{"compound": "HoErO₂Se", "space_group": "P2₁/m, monoclinic", "method": "r2SCAN", "distance to the next valence band [eV]": 0.09}